First-principles data

Hf<sub>2</sub>GeSi<sub>3</sub>N<sub>8</sub> (Pm) by PET-OMAD-S (machine-learned potential) → bulk modulus K 190 GPa
cubic ZrO<sub>2</sub> by r²SCAN+rVV10 → bulk modulus K 262 GPa [measured: ZrO2 (cubic, Fm-3m): bulk modulus = 239 GPa (film, nanostructure, nanocrystalline, 5-10 nm grains, stabilizer-free, derived from indentation, nanoindentation)]
CuCoFe<sub>2</sub> (Pmmm) by SevenNet-l3i5 (machine-learned potential) → bulk modulus K 237 GPa
AlGaNP (Pmc2<sub>1</sub>) by PBEsol → bulk modulus K 126 GPa
AuCu3-type In<sub>3</sub>Y (Pm-3m) by PET-MAD-S 1.6 (machine-learned potential) → bulk modulus K 53 GPa
ZnMg<sub>3</sub>Ge<sub>2</sub>O<sub>8</sub> (P-3m1) by PBEsol → bulk modulus K 121 GPa
AlScN<sub>2</sub> (C2) by PET-OMat-S+D3(BJ) (machine-learned potential) → bulk modulus K 230 GPa
AlZr<sub>2</sub>Sb (Pmn2<sub>1</sub>) by PET-MAD-S 1.6 (machine-learned potential) → bulk modulus K 107 GPa